First-principles data

At the PBEsol level, a Bi dopant on a Ge site in natisite-type Li₂TiGeO₅ (substituted fraction x = 1/4) shows a lattice constant a of 6.676 Å, a lattice constant c of 4.506 Å, a mean distance from the doped site to its 4 nearest neighbours of 2.123 Å and a change in volume per atom of 4.066 %.